| crystal | system | theory | remark | result |
|---|---|---|---|---|
| β-Si$_3$N$_4$(0001) with surface group densities of 6.0 nm⁻² for NH$_2$ and 6.0 nm⁻² for NH | etch step (*N)2(*NH)Zr(NH2) + HF(g) + H2O(g) → (*N)2(*NH)ZrF + H2O(g) + NH3(g) (HF replacing NH2, with H2O as the proton's relay; Zr in place of the reacting Si atom; the site also has a dative bond to *NH), 1.50 nm² slab model | RPBE//r2SCAN+rVV10 | r2SCAN+rVV10 missed its lab check on barriers; a barrierless path may exist; a higher saddle may lie on the way; the saddle covers only a later part of the step; the saddle covers only part of the step; the saddle may be that of another motion | reverse barrier (from the adsorbed products) 0.31 eV |
| α-cristobalite SiO$_2$(101) with a single-silanol density of 4.9 nm⁻² | reaction Sn-O-H* + SiH3(NiPr2) → Sn-O-SiH3* + HNiPr2 (next cycle's ligand exchange; following O-H* + SnCl4 → O-SnCl3* + HCl and then O-SnCl3* + H2O → O-SnCl2(OH)* + HCl and then O-SnCl2(OH)* + H2O → O-SnCl(OH)2* + HCl and then O-SnCl(OH)2* + H2O → O-Sn(OH)3* + HCl; the grafted Sn is bonded to one O and one OH of the surface), lateral cell size 1.63 nm² | HSE06-D3(BJ)//r2SCAN+rVV10 | r2SCAN+rVV10 missed its lab check on barriers; a barrierless path may exist; other bonds change too; the starting surface has a lower form | reverse barrier (from the adsorbed products) 1.32 eV; overall barrier (largest rise from any state to a later one, desorption included) 0.86 eV |
| Si0.5Ge0.5(100)-(2×1), with one Cl on each dimer atom | etch step (*Ge)2SiCl2 + Cl(g) → (*Ge)SiCl3 + *Ge• (Cl• breaking the Si-Ge back bond, from the Si side; once the site has reacted with 1 Cl2), at a site where one Si atom starts bonded to Cl at 2.03, Cl at 2.09, Ge at 2.37, Ge at 2.43 Å, 1.22 nm² cell | RPBE//r2SCAN+rVV10 | r2SCAN+rVV10 missed its lab check on barriers; a higher saddle may lie on the way; includes the strain of a crowded layer; one random arrangement of the alloy; semilocal DFT tends to lower or remove radicals' barriers; the path was followed in a higher electronic state; the saddle covers only a later part of the step; the saddle covers only part of the step; the saddle may be that of another motion | reverse barrier 1.97 eV |